Calculated properties

| Formula | Functional | Remark | Result |
|---|---|---|---|
| single Ta atom on unsupported monolayer hexagonal BN with a six-atom ring hole passivated by 6 H, one per rim atom | r2SCAN+rVV10 | this method missed its lab check | transition-state energy for penetration relative to the free atom -1.35 eV; energy relative to bulk Ta at the transition state for passing through 6.96 eV; energy change from an adatom on the pristine sheet to the transition state for crossing the sheet -0.54 eV |
| one Cr atom on free-standing monolayer 1T-PtSe2 with one Se vacancy in the upper face | rev-vdW-DF2 on r2SCAN+rVV10 geometries | the same calculation in r2SCAN+rVV10 missed its lab check | transition-state energy for penetration relative to the free atom -1.56 eV; energy change from an adatom on the pristine sheet to the transition state for crossing the sheet 0.08 eV |
| lone Nb atom on a substrate-free h-BN monolayer having a single vacancy at an N site | rev-vdW-DF2 on r2SCAN+rVV10 geometries | the same calculation in r2SCAN+rVV10 missed its lab check | transition-state energy for penetration relative to the free atom -1.56 eV; energy change from an adatom on the pristine sheet to the transition state for crossing the sheet -0.53 eV |
| individual Cu atom on a free-standing 1H-MoSe$_{2}$ monolayer in which O occupies one Se site of the upper Se plane | RPBE on r2SCAN+rVV10 geometries | the same calculation in r2SCAN+rVV10 missed its lab check; the path crosses beside the opening | transition-state energy for penetration relative to the free atom 1.54 eV; energy change from an adatom on the pristine sheet to the transition state for crossing the sheet 2.22 eV |
| one Co atom on free-standing graphene with a six-atom hole (one ring) whose 6 rim atoms each carry one F | rev-vdW-DF2 on r2SCAN+rVV10 geometries | the same calculation in r2SCAN+rVV10 missed its lab check | transition-state energy for penetration relative to the free atom -0.39 eV; energy change from an adatom on the pristine sheet to the transition state for crossing the sheet 0.39 eV |
| one Ti atom on free-standing monolayer 1H-MoS$_{2}$ with O substituting both S atoms of one column | r2SCAN+rVV10 | this method missed its lab check | transition-state energy for penetration relative to the free atom -1.13 eV; energy relative to bulk Ti at the transition state for passing through 3.74 eV; energy change from an adatom on the pristine sheet to the transition state for crossing the sheet 1.31 eV |
| one Pt adatom on unsupported graphene with a four-atom hole (a C and its three first neighbours) whose 6 dangling bonds are each passivated by one H | RPBE on r2SCAN+rVV10 geometries | the same calculation in r2SCAN+rVV10 missed its lab check; an electronic state is unsure | transition-state energy for penetration relative to the free atom -1.70 eV; energy change from an adatom on the pristine sheet to the transition state for crossing the sheet -0.61 eV |
| Ni adatom on free-standing single-layer 1T-PtSe$_{2}$ with a V_Pt monovacancy | r2SCAN+rVV10 | this method missed its lab check | transition-state energy for penetration relative to the free atom -3.40 eV; energy relative to bulk Ni at the transition state for passing through 1.45 eV |
| one Mo atom on free-standing monolayer 1H-MoSe2 with a vacancy of one Mo and three of its Se neighbours (cut from the upper face) | RPBE on r2SCAN+rVV10 geometries | the same calculation in r2SCAN+rVV10 missed its lab check; a lower path may be missing | transition-state energy for penetration relative to the free atom -5.08 eV; energy change from an adatom on the pristine sheet to the transition state for crossing the sheet -4.60 eV |
| K single atom + V_Se(top) + V_Se(bottom), same column, in free-standing 1H-WSe$_{2}$ monolayer | RPBE on r2SCAN+rVV10 geometries | the same calculation in r2SCAN+rVV10 missed its lab check; the top is a crossing of two electronic states; the highest hop lies on one face, not in the crossing | transition-state energy for penetration relative to the free atom 4.99 eV; energy change from an adatom on the pristine sheet to the transition state for crossing the sheet 5.45 eV |
| S/1H-WS$_{2}$ (one S atom, pristine free-standing monolayer) | r2SCAN+rVV10 | r2SCAN+rVV10 missed the one such barrier measured; bonds of the sheet break open; the guest pulls one of the sheet's atoms from its place; changing places with one of the sheet's atoms may be far easier; changing places with one of the sheet's atoms is probably far easier | transition-state energy for permeation relative to the free atom 4.09 eV |
| single Pt atom on free-standing ML 1T-HfSe$_{2}$ with a top-bottom Se vacancy pair at the shortest possible separation | HSE06+rVV10 on r2SCAN+rVV10 geometries | the same calculation in r2SCAN+rVV10 missed its lab check; may not be converged; the empty opening is metastable | transition-state energy for penetration relative to the free atom -6.42 eV; energy change from an adatom on the pristine sheet to the transition state for crossing the sheet -2.09 eV |
| lone Se atom on a substrate-free monolayer of hexagonal BN with one vacant B site | r2SCAN+rVV10 | r2SCAN+rVV10 missed the one such barrier measured | transition-state energy for permeation relative to the free atom -2.21 eV; energy relative to an adatom on the pristine sheet (at the transition state for passing through) -1.76 eV |
| one Mg atom on free-standing pristine monolayer 1H-MoSe2 | HSE06+rVV10 on r2SCAN+rVV10 geometries | the same calculation in r2SCAN+rVV10 missed its lab check; the saddle is unconfirmed | transition-state energy for penetration relative to the free atom 2.52 eV |
| 1T-PtS$_{2}$ monolayer, free-standing, with one top-side S point vacancy and one Mn atom | RPBE on r2SCAN+rVV10 geometries | the same calculation in r2SCAN+rVV10 missed its lab check | transition-state energy for penetration relative to the free atom -1.21 eV; energy change from an adatom on the pristine sheet to the transition state for crossing the sheet 1.06 eV |
| one Ni atom on a free-standing graphene membrane with an O-substituted one-ring nanopore (6 C atoms missing, 6 rim atoms replaced by O) | HSE06+rVV10 on r2SCAN+rVV10 geometries | the same calculation in r2SCAN+rVV10 missed its lab check; the saddle is unconfirmed | transition-state energy for penetration relative to the free atom -0.09 eV; energy change from an adatom on the pristine sheet to the transition state for crossing the sheet 0.48 eV |
| one Pt atom on free-standing monolayer 1T-PtSe2 with one Pt vacancy | r2SCAN+rVV10 | this method missed its lab check | transition-state energy for penetration relative to the free atom -3.36 eV; energy relative to bulk Pt at the transition state for passing through 2.75 eV; energy change from an adatom on the pristine sheet to the transition state for crossing the sheet 0.18 eV |
| single Zr atom on free-standing ML 1T-HfS$_{2}$ with a top-bottom S vacancy pair at the shortest possible separation | rev-vdW-DF2 on r2SCAN+rVV10 geometries | the same calculation in r2SCAN+rVV10 missed its lab check; includes a lasting relaxation of the sheet | transition-state energy for penetration relative to the free atom -4.25 eV; energy change from an adatom on the pristine sheet to the transition state for crossing the sheet 1.15 eV |
| one Ni atom on free-standing monolayer h-BN with a four-atom hole (one N and its three neighbours) whose 6 rim atoms each carry one H | HSE06+rVV10 on r2SCAN+rVV10 geometries | the same calculation in r2SCAN+rVV10 missed its lab check | transition-state energy for penetration relative to the free atom 0.33 eV; energy change from an adatom on the pristine sheet to the transition state for crossing the sheet 0.56 eV |
| single Ir atom on freestanding pristine monolayer 1T-PtSe$_{2}$ | rev-vdW-DF2 on r2SCAN+rVV10 geometries | the same calculation in r2SCAN+rVV10 missed its lab check; may not be converged | transition-state energy for penetration relative to the free atom -3.34 eV |
| one Cr atom on free-standing monolayer 1H-WS2 with O in place of one S of the upper face | rev-vdW-DF2 on r2SCAN+rVV10 geometries | the same calculation in r2SCAN+rVV10 missed its lab check; the path crosses beside the opening | transition-state energy for penetration relative to the free atom 1.60 eV; energy change from an adatom on the pristine sheet to the transition state for crossing the sheet 2.68 eV |
| one Hf atom on free-standing monolayer 1H-MoS2 with two neighbouring empty S columns | rev-vdW-DF2 on r2SCAN+rVV10 geometries | the same calculation in r2SCAN+rVV10 missed its lab check | transition-state energy for penetration relative to the free atom -4.33 eV; energy change from an adatom on the pristine sheet to the transition state for crossing the sheet -1.72 eV |
| one Mg atom on a free-standing graphene membrane with a F-terminated nanopore made by removing one six-membered ring, with 6 rim atoms bearing one F each | RPBE on r2SCAN+rVV10 geometries | the same calculation in r2SCAN+rVV10 missed its lab check | transition-state energy for penetration relative to the free atom 0.87 eV; energy change from an adatom on the pristine sheet to the transition state for crossing the sheet 0.82 eV |
| one Ni atom on free-standing pristine monolayer 1T-PtS2 | r2SCAN+rVV10 | this method missed its lab check; may not be converged | transition-state energy for penetration relative to the free atom -0.73 eV; energy relative to bulk Ni at the transition state for passing through 4.12 eV |